Calculated properties

Within PET-OMAD-S (machine-learned potential), Ga(Al) in tetragonal Al2RhZr (P4/mmm, #123) (1 in 16) is found to have a substitution energy of 0.2 eV.
Mo(Hf) (site 1 of 3) in monoclinic Hf5C4N (C2/m, #12) (1 in 15) was studied in hybrid DFT (HSE06), where its substitution energy equals 3.2 eV.
Within hybrid DFT (HSE06), Mg(In) (10-fold site) in tetragonal In5Rh (I4/mcm, #140) (1 in 20) (remark: doubtful: it includes the strain energy of another functional's geometry) is found to have a substitution energy of -0.4 eV.
V substituting for Si in ZrSiO4 (I41/amd) (1 in 8) was studied in hybrid DFT (HSE06), where its substitution energy equals 1.7 eV.
Within hybrid DFT (HSE06), Zn(Cu) in orthorhombic Al3Cu2Ba (Cmcm, #63) (1 in 8) is found to have a substitution energy of 0.3 eV.
Ti(Y) in orthorhombic Ga4PdRh3Y2 (C222, #21) (1 in 6) was studied in PET-OMat-S (machine-learned potential), where its substitution energy equals 2.3 eV.
S(Cl) in tetragonal TaCs2ClBr5 (I4mm, #107) (1 in 4) was studied in DFT (r2SCAN), where its substitution energy equals 0.2 eV.
Ni substituting for Pd (site 3 of 3) in Ti4Pd5Zn (P4/mmm) (1 in 20) was studied in PET-OMat-S (machine-learned potential), where its substitution energy equals 0.6 eV.
Within DFT (PBEsol), Nb substituting for Te (site 1 of 2) in a sheet of Te2As2S (1 in 12) is found to have a substitution energy of -0.2 eV.
Within r2SCAN+rVV10, Zn(Li) in orthorhombic LiK2Sb (Cmcm, #63) (1 in 8) (remark: doubtful) is found to have a substitution energy of 1.2 eV.
Within PET-OMat-S (machine-learned potential), Zn substituting for Ge (site 3 of 3) in Sr4SiGe3 (Pmm2) (1 in 12) is found to have a substitution energy of 0.9 eV.
Within r2SCAN+rVV10, Sb(Ta) (12-fold site) in tetragonal Ta3B2 (P4/mbm, #127) (1 in 18) is found to have a substitution energy of 3.2 eV.
In(Tl) in monoclinic Tl2TeCl2Br4 (C2/m, #12) (1 in 8) was studied in r2SCAN+rVV10, where its substitution energy equals 0.6 eV.
Pb(Al) (site 2 of 3) in monoclinic Al3Ga3In2P8 (Pm, #6) (1 in 6) was studied in hybrid DFT (HSE06) (remark: doubtful: it includes the strain energy of another functional's geometry), where its substitution energy equals 2.8 eV.
Al substituting for Mg in MgNbGa2 (P4/mmm) (1 in 8) was studied in SOGGA (remark: doubtful: it includes the strain energy of another functional's geometry), where its substitution energy equals -0.2 eV.
Bi substituting for Te (site 1 of 2) in CsRbAg2ZrTe4 (P2) (1 in 16) was studied in hybrid DFT (HSE06), where its substitution energy equals 2.1 eV.
C(N) (site 8 of 8) in monoclinic GaInN2 (Cm, #8) (1 in 16) was studied in MACE-MPA-0 (machine-learned potential), where its substitution energy equals 2.3 eV.
Te substituting for Cl (site 1 of 2) in KNa2YCl6 (R3) (1 in 18) was studied in DFT (PBEsol), where its substitution energy equals 3.6 eV.
N(O) (next to 2 Ru) in tetragonal RuTiBa2O6 (P4/mmm, #123) (1 in 18) was studied in SevenNet-l3i5 (machine-learned potential), where its substitution energy equals 2.9 eV.
Within DFT (PBEsol), As(Sb) in tetragonal Pt9Y2Sb (P4/mmm, #123) (1 in 4) is found to have a substitution energy of 0.9 eV.
P(Se) (site 3 of 3) in trigonal TiZr2Se3Te3 (P3m1, #156) (1 in 12) was studied in SOGGA (remark: doubtful: it includes the strain energy of another functional's geometry), where its substitution energy equals 1.5 eV.
Ge(Bi) (site 2 of 2) in rhombohedral HfBi2CaO6 (R3, #146) (1 in 6) was studied in DFT (PBEsol), where its substitution energy equals 1.1 eV.
Within hybrid DFT (HSE06), In(Hg) in orthorhombic HgKC2N2I (Cmcm, #63) (1 in 6) (remark: doubtful: it includes the strain energy of another functional's geometry) is found to have a substitution energy of 1.2 eV.
Within MACE-MPA-0 (machine-learned potential), Ni(Fe) in monoclinic AlCo2FeC (P2/m, #10) (1 in 6) is found to have a substitution energy of 0.1 eV.
Within DFT (PBEsol), W(Ti) (14-fold site) in tetragonal AlInCu2Ni2Ti2 (P-4m2, #115) (1 in 8) is found to have a substitution energy of 1.9 eV.
Within hybrid DFT (HSE06), Al(Cd) (site 2 of 3) in monoclinic Zn2Cd3S3Te2 (Cm, #8) (1 in 9) (remark: doubtful: it includes the strain energy of another functional's geometry) is found to have a substitution energy of 0.9 eV.
Within MACE-MPA-0 (machine-learned potential), Ir(Ru) in tetragonal RuCaO4 (I41/amd, #141) (1 in 8) (remark: doubtful) is found to have a substitution energy of 1.8 eV.
Within hybrid DFT (HSE06), Ag(Cu) in orthorhombic CrInCuS4 (Imma, #74) (1 in 4) is found to have a substitution energy of 0.5 eV.
Zn substituting for Ni (next to 4 Ni and 8 Pt) in NiPt (C2/m) (1 in 16) was studied in MACE-MPA-0 (machine-learned potential), where its substitution energy equals -0.8 eV.
Cd(Cu) in L12-ordered CuAu3 (1 in 8) was studied in hybrid DFT (HSE06), where its substitution energy equals -0.4 eV.
Within mBEEF, Br(Se) (site 1 of 2) in orthorhombic CdBeSe2 (Pmc21, #26) (1 in 16) (remark: doubtful: it includes the strain energy of another functional's geometry) is found to have a substitution energy of 1.9 eV.
Within DFT (PBEsol), As substituting for S in Mg2Cd2STe3 (Pm) (1 in 4) is found to have a substitution energy of 2.3 eV.